strontium scandium zirconium oxide (SrSc2ZrO6) (P4/mmm) was studied in DFT-PBEsol, where its density equals 4.855 g cm⁻³, its mean nearest-neighbour distance equals 2.126 Å, its unit-cell edge length a equals 3.921 Å, its length of lattice vector c equals 8.116 Å and its average nearest-neighbor distance at the 6-coordinate Sc site equals 2.006 Å.
Co2BiCu2In (P3m1) was studied in MS-B86bl, where its computed energy band gap equals 0.00 eV.
Within DFT (r2SCAN), lanthanum scandium indium nitride (La3Sc2In2N7) (I4/mmm) (on the lattice of Y3Sc2In2N7) is found to have a D(E) averaged from about 0.4 eV below to about 0.4 eV above EF of 0.055 states/eV per atom.
BTe (Fmm2) was studied in DFT (LDA) (remark: doubtful), where its hole effective mass (harmonic mean over directions) equals 0.279 m_0.
lithium silver chromium oxide (LiAgCrO4) (I-4) was studied in mBEEF, where its volume equals 14.8 Å³/atom.
Within LAK, Mg6Te5Se (C2/m) (-3.6% uniaxial strain along [010]) is found to have a conduction-band effective mass of 0.24 m_0.
In3Ga4P6As (R3m) was studied in PET-OMAD-S (machine-learned potential) (remark: without LO-TO splitting), where its highest optical phonon frequency at Γ equals 363 1/cm.
Within M06-SX, 2H-BaNiO3 (P63/mmc) (-1% biaxial strain in the (0001) plane) is found to have a computed smallest valence-to-conduction band gap at the same k-point of 3.745 eV.